Simulation summary

Task: estimate the r2SCAN (VASP, relaxed, arrangements: 3, test path: True) result for Si migration along the Si¹⁺–O–Si⁴⁺ path at the Si(110)/SiO$_2$ interface under -0.1% strain (model A, across 8, ∠Si–O–Si = 135°).
Answer: migration barrier 1.90 eV

Q: What does PET-MAD (a learned potential) give for gallium migrating along Si⁰-Si²⁺-O (entry 32, with 2.33 Å Si-Si bond and 138° Si-O-Si angle) at the model E interface between (110) silicon and SiO$_2$?
A: The migration barrier is 0.93 eV.

Q: What does HSE06 (CP2K, on relaxed structures, arrangements: 3, test path: True) give for Sb migration along the Si⁰-Si²⁺-O path at the Si(110)/SiO$_2$ interface (model C, entry 46, Si-Si bond length 2.36 Å, Si-O-Si bond angle 141°)?
A: The migration barrier is 0.63 eV.

Q: What does HSE06 (VASP, on relaxed structures, force limit: 0.015) give for S hopping along Si³⁺-O-Si⁴⁺ at a Si(110)/SiO2 interface, model C (across 12: Si-O-Si 136°) at -0.1% strain?
A: The migration barrier is 0.88 eV.